formula & system & method & remark & result \\
\hline
gaseous GaMe2(hmds) & name: (bis(trimethylsilyl)amido)dimethylgallium & binary-encounter-Bethe (BEB) theory on Hartree-Fock orbitals with an ωB97M-V threshold & this method missed its lab check & maximum total electron-impact ionization cross section 33.9 Å² \\
gaseous Ge(NHMe)(NEtMe) & name: (ethylmethylamido)(methylamido)germanium & binary-encounter-Bethe (BEB) theory on Hartree-Fock orbitals with an ωB97M-V threshold & this method missed its lab check & maximum total electron-impact ionization cross section 19.1 Å² \\
gaseous C2F3I & name: trifluoroiodoethylene & binary-encounter-Bethe (BEB) theory on Hartree-Fock orbitals with an ωB97M-V threshold & this method missed its lab check & maximum total electron-impact ionization cross section 10.1 Å² \\
gaseous CH2FI & name: fluoroiodomethane & binary-encounter-Bethe (BEB) theory on Hartree-Fock orbitals with an ωB97M-V threshold & this method missed its lab check & maximum total electron-impact ionization cross section 8.29 Å² \\
gaseous InMe2Br & name: bromodimethylindium & binary-encounter-Bethe (BEB) theory on Hartree-Fock orbitals with an ωB97M-V threshold & this method missed its lab check & maximum total electron-impact ionization cross section 14.0 Å² \\
gaseous W(O)Me2 & name: dimethyloxotungsten & binary-encounter-Bethe (BEB) theory on G0W0 levels//ωB97X-D3(BJ) & not checked against measurements; a ground state's spin is unsure & maximum total electron-impact ionization cross section 13.8 Å²; electron energy at which the ionization cross section peaks 73 eV \\
gaseous BMe2(SiMe3) & name: dimethyl(trimethylsilyl)borane & binary-encounter-Bethe (BEB) theory on G0W0 levels//ωB97X-D3(BJ) & this method missed its lab check & maximum total electron-impact ionization cross section 22.3 Å² \\
gaseous GeCl2I & name: dichloroiodogermyl radical & binary-encounter-Bethe (BEB) theory on Hartree-Fock orbitals with an ωB97M-V threshold & this method missed its lab check & maximum total electron-impact ionization cross section 14.0 Å² \\
gaseous YCl2(NEt2) & name: dichloro(diethylamido)yttrium & binary-encounter-Bethe (BEB) theory on G0W0 levels//ωB97X-D3(BJ) & not checked against measurements & maximum total electron-impact ionization cross section 25.5 Å²; electron energy at which the ionization cross section peaks 70 eV \\
gaseous RhF(CO)3 & name: tricarbonylfluororhodium & binary-encounter-Bethe (BEB) theory on G0W0 levels//ωB97X-D3(BJ) & not checked against measurements & maximum total electron-impact ionization cross section 15.8 Å²; electron energy at which the ionization cross section peaks 94 eV \\
gaseous BF2(NH2) & name: aminodifluoroborane & binary-encounter-Bethe (BEB) theory on Hartree-Fock orbitals with an ωB97M-V threshold & this method missed its lab check & maximum total electron-impact ionization cross section 5.56 Å² \\
gaseous SiH3(NC4H8) & name: (pyrrolidino)silane & binary-encounter-Bethe (BEB) theory on Hartree-Fock orbitals with an ωB97M-V threshold & this method missed its lab check & maximum total electron-impact ionization cross section 16.1 Å² \\
gaseous Pd(OAc)2 & name: bis(acetato)palladium & binary-encounter-Bethe (BEB) theory on G0W0 levels//ωB97X-D3(BJ) & not checked against measurements & maximum total electron-impact ionization cross section 21.6 Å²; electron energy at which the ionization cross section peaks 87 eV \\
gaseous Ge(Me-amd)2 & name: bis(N,N'-dimethylacetamidinato)germanium & binary-encounter-Bethe (BEB) theory on Hartree-Fock orbitals with an ωB97M-V threshold & this method missed its lab check & maximum total electron-impact ionization cross section 32.1 Å² \\
gaseous GeH3(SH) & name: (sulfanyl)germane & binary-encounter-Bethe (BEB) theory on Hartree-Fock orbitals with an ωB97M-V threshold & this method missed its lab check & maximum total electron-impact ionization cross section 8.65 Å² \\
gaseous BMeCl2 & name: dichloro(methyl)borane & binary-encounter-Bethe (BEB) theory on G0W0 levels//ωB97X-D3(BJ) & this method missed its lab check & maximum total electron-impact ionization cross section 11.5 Å² \\
gaseous GaCl2(OtBu) & name: (tert-butoxo)dichlorogallium & binary-encounter-Bethe (BEB) theory on G0W0 levels//ωB97X-D3(BJ) & this method missed its lab check & maximum total electron-impact ionization cross section 22.0 Å² \\
gaseous InCl3(NHMe2) & name: trichloro(dimethylamine)indium & binary-encounter-Bethe (BEB) theory on Hartree-Fock orbitals with an ωB97M-V threshold & this method missed its lab check & maximum total electron-impact ionization cross section 20.3 Å² \\
gaseous ZnEt(SH) & name: ethyl(sulfanyl)zinc & binary-encounter-Bethe (BEB) theory on G0W0 levels//ωB97X-D3(BJ) & this method missed its lab check & maximum total electron-impact ionization cross section 13.4 Å² \\
gaseous BFCl & name: chlorofluoroboron & binary-encounter-Bethe (BEB) theory on Hartree-Fock orbitals with an ωB97M-V threshold & this method missed its lab check & maximum total electron-impact ionization cross section 5.54 Å² \\
gaseous GeH2(NH2)2 & name: diaminogermane & binary-encounter-Bethe (BEB) theory on Hartree-Fock orbitals with an ωB97M-V threshold & this method missed its lab check & maximum total electron-impact ionization cross section 9.40 Å² \\
gaseous Ta(NEt)I3 & name: (ethylimido)triiodotantalum & binary-encounter-Bethe (BEB) theory on G0W0 levels//ωB97X-D3(BJ) & not checked against measurements & maximum total electron-impact ionization cross section 29.2 Å²; electron energy at which the ionization cross section peaks 60 eV \\
gaseous GaH(NMe2) & name: (dimethylamido)hydridogallium & binary-encounter-Bethe (BEB) theory on Hartree-Fock orbitals with an ωB97M-V threshold & this method missed its lab check & maximum total electron-impact ionization cross section 11.3 Å² \\
gaseous Zr(NHMe)(NMe2)3 & name: tris(dimethylamido)(methylamido)zirconium & binary-encounter-Bethe (BEB) theory on G0W0 levels//ωB97X-D3(BJ) & not checked against measurements & maximum total electron-impact ionization cross section 38.3 Å²; electron energy at which the ionization cross section peaks 72 eV \\
gaseous SnH3(NMe2) & name: (dimethylamido)trihydridotin & binary-encounter-Bethe (BEB) theory on Hartree-Fock orbitals with an ωB97M-V threshold & this method missed its lab check & maximum total electron-impact ionization cross section 12.9 Å² \\
gaseous CBr2I2 & name: dibromodiiodomethane & binary-encounter-Bethe (BEB) theory on G0W0 levels//ωB97X-D3(BJ) & this method missed its lab check & maximum total electron-impact ionization cross section 21.5 Å² \\
gaseous SiEt2 & name: diethylsilicon & binary-encounter-Bethe (BEB) theory on G0W0 levels//ωB97X-D3(BJ) & this method missed its lab check & maximum total electron-impact ionization cross section 16.4 Å² \\
gaseous MoMeCl5 & name: pentachloro(methyl)molybdenum & binary-encounter-Bethe (BEB) theory on G0W0 levels//ωB97X-D3(BJ) & not checked against measurements & maximum total electron-impact ionization cross section 25.8 Å²; electron energy at which the ionization cross section peaks 68 eV \\
gaseous Bi(SH) & name: (sulfanyl)bismuth & binary-encounter-Bethe (BEB) theory on G0W0 levels//ωB97X-D3(BJ) & this method missed its lab check & maximum total electron-impact ionization cross section 10.1 Å² \\
gaseous SnMe3(dmae) & name: (2-dimethylaminoethoxo)trimethyltin & binary-encounter-Bethe (BEB) theory on Hartree-Fock orbitals with an ωB97M-V threshold & this method missed its lab check & maximum total electron-impact ionization cross section 26.5 Å² \\
gaseous CFClBr2 & name: dibromochlorofluoromethane & binary-encounter-Bethe (BEB) theory on G0W0 levels//ωB97X-D3(BJ) & this method missed its lab check & maximum total electron-impact ionization cross section 13.9 Å² \\
gaseous InH(OtBu) & name: (tert-butoxo)hydridoindium & binary-encounter-Bethe (BEB) theory on G0W0 levels//ωB97X-D3(BJ) & this method missed its lab check & maximum total electron-impact ionization cross section 18.7 Å² \\